Computed values

| Crystal | System | Method | Remark | log10(k_1/s⁻¹), forward step, T = 200 °C | log10(k_1/s⁻¹), forward step, T = 300 °C | log10(k_1/s⁻¹), forward step, T = 400 °C |
|---|---|---|---|---|---|---|
| reaction Rh(CH2CHCHCH2)(Cp)* → Rh(CH2CHCCH2)(Cp)* + H* on Rh(211) precovered with 1.7 (Cp) per nm² | lateral cell area: 1.78 nm² | harmonic transition-state theory on RPBE//rev-vdW-DF2 | the layer rearranges into a higher form than its reference, and a lower one may exist; the search may have missed a lower arrangement of the layer; may be too fast, as any rise to the separated fragments isn't counted; the reactant is unbound in this method, so this means little | 3.0 | 4.7 | 5.8 |